* K2Ni3S2 in R-3m: DFT-PBE formation energy -0.5 eV atom⁻¹
* Sr2MgF6 in C2/c: DFT-r2SCAN formation energy -4.0 eV atom⁻¹
* Ba2P7Cl in P21/m: r²SCAN+rVV10 formation energy -1.0 eV atom⁻¹
* Cs8Sb2O9 in P-1: DFT-PBE formation energy -1.4 eV atom⁻¹
* RbPbBr3 in Pnma: r²SCAN+rVV10 formation energy -1.4 eV atom⁻¹
* VOF3 in Cc: r²SCAN+rVV10 formation energy -2.9 eV atom⁻¹
* KNb2Se4 (potassium niobium selenide) in P-3m1: DFT-r2SCAN formation energy -1.1 eV atom⁻¹
* La2TeI2 in R-3m: rev-vdW-DF2 formation energy -1.5 eV atom⁻¹
* Pd5CdP (palladium cadmium phosphide) in P4/mmm: DFT-r2SCAN formation energy -0.5 eV atom⁻¹
* WMoZn2C (tungsten molybdenum zinc carbide) in P3m1: DFT-r2SCAN formation energy 0.1 eV atom⁻¹
* TiSnO4 (titanium tin oxide) in Cmmm: r²SCAN+rVV10 formation energy -2.6 eV atom⁻¹
* LiMg2MnH6 (lithium magnesium manganese hydride) in R-3, non-spin-polarized: DFT-r2SCAN formation energy -0.3 eV atom⁻¹
* Sr3SbBO3 in P63/mmc: r²SCAN+rVV10 formation energy -2.6 eV atom⁻¹
* La2TeBr2 in R-3m: vdW-DF3-opt2 formation energy -1.7 eV atom⁻¹
* ZrNF in P21/c: HSE06+D3 formation energy -2.7 eV atom⁻¹
* KSi3P3 in Pmn2_1: r²SCAN+rVV10 formation energy -0.3 eV atom⁻¹
* intermetallic CaLaNi4 in F-43m: DFT-r2SCAN formation energy -0.2 eV atom⁻¹
* Ni4SiP in P-6: DFT-r2SCAN formation energy -0.5 eV atom⁻¹
* CdSb2S4 in C2/m: DFT-r2SCAN formation energy -0.4 eV atom⁻¹
* Cs2Cd3Te4 (cesium cadmium telluride) in Ibam: DFT-r2SCAN formation energy -0.9 eV atom⁻¹
* intermetallic CsBaBi in P4/nmm: r²SCAN+rVV10 formation energy -0.9 eV atom⁻¹
* RbAl(HPO3)2 in P-3m1: DFT-r2SCAN formation energy -2.2 eV atom⁻¹
* D023-ZrGa3 in I4/mmm: DFT-PBE formation energy -0.5 eV atom⁻¹
* intermetallic Th4Rh4PbSn in P4/m: DFT-r2SCAN formation energy -0.9 eV atom⁻¹